Calculated properties

| crystal | symmetry | case | theory | remark | result |
|---|---|---|---|---|---|
| isolated Au atom on Cl–Si(111) with one Cl bonded to every outermost Si atom | - | - | transition-state theory on HSE06//r2SCAN+rVV10 with r2SCAN+rVV10's prefactor | the same calculation in r2SCAN+rVV10 missed its lab check on barriers; the adatom is metastable, as it's lower once it enters or rearranges the surface; may depend on the cell and k-mesh | per-path rate constant for hopping in the lowest-barrier direction at 25 °C 5.7e+09 s⁻¹; per-path rate constant for hopping in the lowest-barrier direction at 100 °C 1.5e+10 s⁻¹ |
| diamond-cubic Ge | Fd-3m | oxygen interstitial neighboring a phosphorus substitutional, at the measured lattice, charge +1, Cs symmetry, local vibrational mode: the 2nd highest of 4 | r2SCAN meta-GGA | - | kinetic energy distribution (KED) fraction for the P atom in the defect 0.45; kinetic energy distribution (KED) fraction for the O atom in the defect 0.33; squared amplitude of the normalized mass-weighted eigenvector on a Ge atom 1.84 Å from the defect O 0.21; angle between ⟨100⟩ and the displacement of the defect P atom 27 ° |